Task: estimate the PET-OMAD-S (machine-learned potential) result for Nb3Pd in Pm-3n.
Answer: K<sub>0</sub> 177 GPa

Q: What does DFT-PBEsol give for NaAuTe in P63mc?
A: The K<sub>0</sub> is 30 GPa.

Task: estimate the PET-OMAD-S (machine-learned potential) result for Al<sub>2</sub>Ti<sub>3</sub>Zr<sub>3</sub>Si in #189.
Answer: K<sub>0</sub> 103 GPa

Q: What does PET-OMAD-S (machine-learned potential) give for rock-salt LiCl in Fm-3m?
A: The K<sub>0</sub> is 34 GPa.
In experiments on it, the bulk modulus is 29.68 GPa (NaCl structure, ultrasonic).

Task: estimate the MACE-MPA-0 (machine-learned potential) result for La<sub>2</sub>P in #141.
Answer: K<sub>0</sub> 39 GPa

Q: What does MACE-MPA-0 (machine-learned potential) give for ordered BaZnSi<sub>0.5</sub>Ge<sub>0.5</sub> in #187?
A: The K<sub>0</sub> is 43 GPa.

Task: estimate the DFT-HSE06 result for Fe2AlSi in P4/mmm.
Answer: K<sub>0</sub> 239 GPa

Task: estimate the MACE-MPA-0 (machine-learned potential) result for ordered BaZr<sub>0.5</sub>Ti<sub>0.5</sub>Se<sub>3</sub> in #225.
Answer: K<sub>0</sub> 53 GPa

Q: What does DFT-HSE06 give for Pt<sub>3</sub>Ta<sub>2</sub> in #139?
A: The K<sub>0</sub> is 258 GPa.

Q: What does DFT-PBEsol give for HfLaN<sub>2</sub> in #166?
A: The K<sub>0</sub> is 198 GPa.

Q: What does DFT-PBEsol give for PdCoMn<sub>4</sub>V<sub>6</sub> in #139?
A: The K<sub>0</sub> is 240 GPa.

Q: What does DFT-PBEsol give for Nb4C2SiSn in P-6m2?
A: The K<sub>0</sub> is 196 GPa.

Task: estimate the EAM (force field) result for ordered Mo<sub>0.5</sub>W<sub>1.5</sub>Ta in #38.
Answer: K<sub>0</sub> 254 GPa

Task: estimate the HSE06+D3(BJ) result for HfZrPtS6 in P3m1.
Answer: K<sub>0</sub> 52 GPa

Task: estimate the DFT-PBEsol result for PtSrSb<sub>2</sub> in #65.
Answer: K<sub>0</sub> 62 GPa

Task: estimate the PET-OMAD-S (machine-learned potential) result for Cu<sub>2</sub>MgSiS<sub>2</sub>Se<sub>2</sub> in #42.
Answer: K<sub>0</sub> 72 GPa

Task: estimate the MACE-MPA-0 (machine-learned potential) result for ZnCoSi in #11.
Answer: K<sub>0</sub> 117 GPa

Task: estimate the DFT-PBEsol result for Sr<sub>4</sub>GeS<sub>5</sub> in #79.
Answer: K<sub>0</sub> 51 GPa

Task: estimate the Stillinger-Weber (force field) result for Hg<sub>3</sub>Cd<sub>3</sub>S<sub>2</sub>Se<sub>4</sub> in #156.
Answer: K<sub>0</sub> 56 GPa

Q: What does DFT-PBEsol give for HfPbO<sub>3</sub> in #160?
A: The K<sub>0</sub> is 147 GPa.
In the lab, HfPbO3 (orthorhombic perovskite, Pbam) shows a bulk modulus of 142 GPa.

Task: estimate the DFT-PBEsol result for CuY<sub>4</sub>La in #123.
Answer: K<sub>0</sub> 45 GPa

Q: What does DFT-PBEsol give for ZrMgK<sub>2</sub>S<sub>4</sub> in #10?
A: The K<sub>0</sub> is 50 GPa.

Task: estimate the PBEsol+D3 result for BaOCl in #12.
Answer: K<sub>0</sub> 37 GPa

Q: What does PET-OMat-S+D3(BJ) (machine-learned potential) give for ZrPt3S8 in P-3m1?
A: The K<sub>0</sub> is 46 GPa.

Task: estimate the PET-MAD-S 1.6 (machine-learned potential) result for CsIF in #139.
Answer: K<sub>0</sub> 18 GPa

Task: estimate the DFT-PBEsol result for SnAg<sub>2</sub>Se<sub>2</sub>Te in #36.
Answer: K<sub>0</sub> 49 GPa

Task: estimate the DFT-PBEsol result for La2RuCuZn4 in Amm2.
Answer: K<sub>0</sub> 78 GPa

Q: What does DFT-PBEsol give for AuKCsSb in #40?
A: The K<sub>0</sub> is 16 GPa.

Task: estimate the DFT-PBEsol result for Al<sub>4</sub>MoTi in #38.
Answer: K<sub>0</sub> 133 GPa

Task: estimate the PET-OMat-S (machine-learned potential) result for Zr4PdPtSi4 in C2/m.
Answer: K<sub>0</sub> 145 GPa

Task: estimate the PET-OMat-S (machine-learned potential) result for RuZr<sub>2</sub>Mg<sub>3</sub> in #123.
Answer: K<sub>0</sub> 67 GPa

Task: estimate the SevenNet-l3i5 (machine-learned potential) result for Cs2WO2S2 in C2/c.
Answer: K<sub>0</sub> 8 GPa